Computed values

transition-state theory on PBEsol gives a single Nb atom adsorbed at a close-packed step of Rh(100) (remark: the same calculation in r2SCAN+rVV10 missed its lab check on barriers) a rate per path of descending the step by a hop (25 °C) of 2e-19 s⁻¹, a rate per path of descending the step by a hop (100 °C) of 3.4e-13 s⁻¹, a rate per path of descending the step by a hop (250 °C) of 4.4e-06 s⁻¹ and a rate per path of descending the step by a hop (400 °C) of 0.039 s⁻¹. transition-state theory on PBEsol gives stepped V(110) with a close-packed step and a single V adatom (remark: the same calculation in r2SCAN+rVV10 missed its lab check on barriers; functionals disagree on its spin) a rate per path of descending the step by a hop (25 °C) of 4.2e-09 s⁻¹, a rate per path of descending the step by a hop (100 °C) of 6.5e-05 s⁻¹, a rate per path of descending the step by a hop (250 °C) of 3.9 s⁻¹ and a rate per path of descending the step by a hop (400 °C) of 1700 s⁻¹. transition-state theory on PBEsol with r2SCAN+rVV10's prefactor predicts that a single Mg adatom at an A step (with a square microfacet) of Ir(111) (remark: the same calculation in r2SCAN+rVV10 missed its lab check on barriers) has a rate per path of descending the step by a hop (25 °C) of 2.1e+09 s⁻¹, a rate per path of descending the step by a hop (100 °C) of 8.8e+09 s⁻¹, a rate per path of descending the step by a hop (250 °C) of 4.6e+10 s⁻¹ and a rate per path of descending the step by a hop (400 °C) of 1.2e+11 s⁻¹.